First-principles data

Co3IrRu (Imm2) | PBEsol | net magnetic moment: 0.40 μB per atom